DFT results

formula, space group, system, method, remark, highest zone-center phonon frequency [cm⁻¹]
ordered CaTiSn0.5Si0.5O5, "C2, No. 5", -, HSE06 hybrid DFT, without LO-TO splitting, 942
Ti2Ni3Al, P4/mmm, on the lattice of Ti2Ru3Al, PET-OMat-S (machine-learned potential), without LO-TO splitting, 267
Co2HfGa, P4/mmm, -3% biaxial strain in the (001) plane, MACE-MPA-0 (machine-learned potential), without LO-TO splitting, 196
Al2AsSbO8, Cmmm, -, MACE-MPA-0 (machine-learned potential), without LO-TO splitting, 787
CdGaAsS, "R3m, No. 160", -, DFT (PBEsol), without LO-TO splitting, 309
AlB3As4, "R3m, No. 160", at p = 10 GPa, r2SCAN meta-GGA, without LO-TO splitting, 734
intermetallic Fe3InSn2, "P6/mmm, No. 191", -, HSE06 hybrid DFT, not the ground state; doubtful; without LO-TO splitting, 263
BeMn4Se2Te3, "Cm, No. 8", keeping the BeCd4Se2Te3 lattice, SevenNet-l3i5 (machine-learned potential), without LO-TO splitting, 372
intermetallic WNiCu2, "P4mm, No. 99", -, HSE06 hybrid DFT, without LO-TO splitting, 259
intermetallic RuPt, "P4/nmm, No. 129", -, SevenNet-0 (machine-learned potential), without LO-TO splitting, 254
L12 Pt3Ag, Pm-3m, +0.8% uniaxial strain along [001], DFT (PBEsol), without LO-TO splitting, 205
LaFeGe (lanthanum iron germanide), "I41md, No. 109", -, r2SCAN meta-GGA, not the ground state; without LO-TO splitting, 246
Au4H4SeS3, "Cm, No. 8", -, rVV10, without LO-TO splitting, 2417
ordered Cd0.5Zn0.5SnBi2, "I-4, No. 82", at p = 4.5 GPa, DFT (PBEsol), without LO-TO splitting, 193
SnGe2Br6, "C2/m, No. 12", -, r2SCAN+rVV10, without LO-TO splitting, 183
ordered In0.25Ga0.75P, "R3m, No. 160", keeping the InGa3As4 lattice, r2SCAN meta-GGA, without LO-TO splitting, 337
Ga4PN2Sb, "Pm, No. 6", -, SevenNet-0 (machine-learned potential), doubtful: it relaxed to a cell whose proportions differ from the given one's by over 8%; without LO-TO splitting, 353
SrAs3 (strontium arsenide), "C2/m, No. 12", keeping the SrP3 lattice, r2SCAN meta-GGA, without LO-TO splitting, 278
CdHg5Se2Te4, "Cm, No. 8", at p = 1 GPa, MACE-MPA-0 (machine-learned potential), without LO-TO splitting, 152
LuScSi, I4/mmm, -, DFT (PBEsol), without LO-TO splitting, 295
BeZnTe2 (beryllium zinc telluride), "Pmn21, No. 31", -, DFT (PBEsol), without LO-TO splitting, 489
SrMo2Si2C, P4/mmm, +1.2% shear strain between [100] and [001], PET-OMAD-S (machine-learned potential), without LO-TO splitting, 591
NiMoO3, R-3, +2% biaxial strain in the (0001) plane, PET-OMat-S (machine-learned potential), doubtful: it relaxed to a cell whose proportions differ from the given one's by over 8%; without LO-TO splitting, 593
intermetallic La7In, "Fm-3m, No. 225", uniaxial strain ∥ [110]: +3%, DFT (PBEsol), without LO-TO splitting, 100